Computed values

Task: estimate the r2SCAN result for RhNbO4 [P21].
Answer: density 6.41 g/cm3, formation energy with respect to competing phases 22 meV/atom and crystal binding energy relative to isolated atoms 5.91 eV atom⁻¹

Q: What does r2SCAN+U give for AgO₂Ti [Pmn2₁]?
A: The density is 6.13 g/cm3, the formation energy with respect to competing phases is 43 meV/atom and the total density of states (TDOS) at EF is 0.17 per eV per atom.

Task: estimate the r2SCAN result for B₂GeMgO₆ [R3̄].
Answer: density 4.10 g/cm3, formation energy with respect to competing phases -3 meV/atom and crystal binding energy relative to isolated atoms 5.98 eV atom⁻¹

Measurements on SnO (P4/nmm) find a density of 6.25 g/cm³ (tetragonal, PbO (red) type) and a cohesive energy of 837.1 kJ/mol (atomisation enthalpy at 298 K).
Task: estimate the r2SCAN+rVV10 result for α-SnO [P4/nmm].
Answer: density 6.52 g/cm3, formation energy with respect to competing phases 39 meV/atom, crystal binding energy relative to isolated atoms 4.58 eV atom⁻¹ and total density of states (TDOS) at EF 0.02 per eV per atom

Task: estimate the r2SCAN+U result for Al5Cr3O12 [P321].
Answer: density 4.49 g/cm3

Q: What does r2SCAN+U give for MnO₅ScV [C2/c]?
A: The density is 3.61 g/cm3 and the formation energy with respect to competing phases is 43 meV/atom.

Task: estimate the r2SCAN result for HfNb₂O₅ [P1̄].
Answer: density 6.56 g/cm3, formation energy with respect to competing phases 47 meV/atom, crystal binding energy relative to isolated atoms 7.18 eV atom⁻¹ and total density of states (TDOS) at EF 0.16 per eV per atom

Task: estimate the r2SCAN result for ordered Sn₀.₂₅Ge₀.₂₅Si₀.₅ [R32].
Answer: density 4.10 g/cm3, formation energy with respect to competing phases 56 meV/atom and crystal binding energy relative to isolated atoms 4.06 eV atom⁻¹

Task: estimate the r2SCAN+U+rVV10 result for Fe₃I₄Te [Pc].
Answer: density 5.24 g/cm3, formation energy with respect to competing phases 99 meV/atom and total density of states (TDOS) at EF 0.14 per eV per atom

Task: estimate the r2SCAN+U result for F₃₆Fe₅RbTi₅ [P2/m].
Answer: density 2.28 g/cm3 and formation energy with respect to competing phases 29 meV/atom

Experimentally, Al2CaO4 (P21/c) has a density of 2.98 g/cm³ (printed as relative density).
Task: estimate the r2SCAN result for Al₂CaO₄ [P6₃].
Answer: density 2.94 g/cm3, formation energy with respect to competing phases 20 meV/atom and crystal binding energy relative to isolated atoms 6.25 eV atom⁻¹

Q: What does r2SCAN+U+rVV10 give for Bi₂Co₂O₅ [Pba2]?
A: The density is 8.51 g/cm3 and the formation energy with respect to competing phases is 78 meV/atom.

Q: What does r2SCAN give for Mo₂N₅Y [C2/c]?
A: The density is 4.42 g/cm3, the formation energy with respect to competing phases is 112 meV/atom and the crystal binding energy relative to isolated atoms is 5.67 eV atom⁻¹.

Q: What does r2SCAN+rVV10 give for As₅Ge₂PtSc [P3m1]?
A: The density is 6.30 g/cm3, the formation energy with respect to competing phases is 225 meV/atom, the crystal binding energy relative to isolated atoms is 4.11 eV atom⁻¹ and the total density of states (TDOS) at EF is 0.22 per eV per atom.

Task: estimate the r2SCAN+U+rVV10 result for F₂SeV [Pmmn].
Answer: density 3.91 g/cm3 and formation energy with respect to competing phases 69 meV/atom

Q: What does r2SCAN+U give for Mn2VF6 [P-31m]?
A: The density is 4.02 g/cm3 and the formation energy with respect to competing phases is 38 meV/atom.